amorphous InGaZnO4 quenched at 270 K/ps, In atom (bonded to 6 O; 3.31 Å from the defect) at interstitial H (charge -1; as H on metal; nearest metals Ga at 1.5 Å, Zn at 2.5 Å, In at 2.6 Å, Zn at 2.9 Å and In at 3.3 Å) by HSE06 on r2SCAN geometries (remark: such values missed their lab check, which had only other elements; a learned potential made the glass; usually not the lowest form at this charge) => quadrupole coupling constant C_Q of ¹¹⁵In 288 MHz